Simulation summary

SiO2 on Si0.75Ge0.25(001) strained to Si, Si atom (bonded to 2 Si at 2.35 Å and 1 Ge at 2.55 Å; 2.0 Å from the defect's centre; 7.9 Å into the Si0.75Ge0.25 from the interface) at a Si vacancy (charge 0; 8.9 Å into the Si0.75Ge0.25 from the interface) in a stack | HSE (remark: one small model of the interface; the alloy is an ordered stand-in) | ground-state intrinsic atomic orbital charge q$_{IAO}$ of Si: -0.01 e